Fe5Ni7 (001) in C2/m, slab: large | RPBE | O adsorption energy (RPBE): 0.03 eV
Pt2Ag3F (0001) in P-3m1 | RPBE | O adsorption energy (RPBE): 4.40 eV | RPBE E_ad(OOH): 4.55 eV | RPBE adsorption energy of O relative to that of OOH: -0.15 eV
Pt4AlGe3 in Pmn21, (210) surface, slab: large | RPBE | O adsorption energy (RPBE): 0.22 eV | RPBE E_ad(CO): -0.53 eV | RPBE adsorption energy of O relative to that of CO: 0.75 eV
Ru7Cu (0001) in P-3m1, slab: large | RPBE | O adsorption energy (RPBE): 0.76 eV
Fe7Pd3 (001) in P-1 | RPBE | O adsorption energy (RPBE): 0.60 eV
Co3Pt (100) in P2/c, slab: large | RPBE | O adsorption energy (RPBE): 1.00 eV
Ti3TeS4 in R-3m, (0001) surface, slab: large | RPBE | O adsorption energy (RPBE): 2.15 eV | RPBE E_ad(OOH): 4.88 eV | RPBE adsorption energy of O relative to that of OOH: -2.73 eV
MnRhB2 (100) in P21/c, slab: large | RPBE | O adsorption energy (RPBE): -0.34 eV